Compound & Functional & Energy from the start [eV] \\
\hline
HfO2: the (−111) surface of monoclinic HfO2 with 2 F, 2 N, 1 O and 1 H added, structure 9c14bf & PBEsol & -0.32 \\
Si: the Si(001) surface with 4 Cl added and 2 Si removed, structure fdf3bf & PBEsol & -0.78 \\
MoS2: monolayer MoS2 with 1 H added and 3 Mo removed, structure 227b28 & r2SCAN & -2.25 \\